{"formula": "Re3Ru", "sg": "Imm2, #44", "xc": "r2SCAN meta-GGA", "near-Fermi-level density of states (DOS, window half-width ≈ 0.2 eV) [states/eV per atom]": 0.673, "⟨v_F⟩ [10⁵ m/s]": 5.158}
{"formula": "LaAu3Ge", "sg": "Cm, #8", "xc": "v2-sregTM", "near-Fermi-level density of states (DOS, window half-width ≈ 0.2 eV) [states/eV per atom]": 0.434}